crystal, space group, theory, result
trigonal Mg4CdTe5, #156, HSE06, theoretical least direct gap 2.49 eV; theoretical band gap with spin-orbit coupling 2.20 eV
cubic Ru2ZnSn, #225, r2SCAN+rVV10, bulk modulus 210 GPa
cubic K3Ca12Bi4Se3Br9, #223, r2SCAN with spin-orbit coupling, share of Rashba's pattern in the conduction edge's spins in r2SCAN 0.00 %; valley splitting of the valence edge in r2SCAN 0.000 meV
tetragonal Mo9S2, #139, r2SCAN+rVV10, magnetic moment 0.00 μB/atom